At the r²SCAN+rVV10 level, a surface W atom (bonded to 10 W, and to Ti of the adsorbate; level with the adsorbate-free surface's top heavy atom; one of 2 alike) beside the adsorbed product of the step TiCl3* → TiCl2* + Cl* (earlier: TiCl4 dissociates at its bond to Cl) on adsorbate-free W (110) facet (adsorbed at an areal density of 0.88/nm²) (remark: the product may have lower forms) shows a lower end of the W–W bond-length range of 2.67 angstrom, a maximum bond distance r_max(W–W) of 3.20 angstrom and a length of the W-Ti bond to the adsorbed species of 2.63 angstrom.